Compound	Symmetry	Case	Functional	Remark	Substitution energy [eV]
Zr₂S	P6₃/mmc	tin incorporated on the zirconium sublattice, 1 in 16	OFR2	doubtful: it includes the strain energy of another functional's geometry	1.0